Within HSE06@PBE, BaCa2F6 in P-3m1 (P-3m1 order with 33% unlike pairs) is found to have a calculated band gap E_g of 8.90 eV.